First-principles data

Q: What does r²SCAN give for a Ga atom (bonded to 4 O; 4.00 Å from the defect) at an O vacancy holding one H (charge +1; as H on metal; the missing O was bonded to 1 Ga and 2 Zn; nearest metals Ga at 1.7 Å, Zn at 2.0 Å, Ga at 3.0 Å, Zn at 3.1 Å and Ga at 3.7 Å) in low-density a-InGaZnO4 (ρ = 5.53 g/cm³) (remark: not checked against measurements; a learned potential made the glass; without the cell's charged background, about 0.2 eV higher per unit of positive charge; with the core hole its sign may differ)?
A: The initial-state Ga 1s core-level binding energy shift relative to the Ga average in the defect-free film is 0.41 eV and the initial-state chemical shift of the Ga 1s XPS binding energy from the same atom's defect-free value is -0.13 eV.